Calculations on Ba2CuO3 (Immm) with r²SCANh yield an energy of formation of -2.19 eV/atom.
Calculations on Sr3C6F5 (P-6m2) with DFT-r2SCAN yield a bulk modulus of 116 GPa.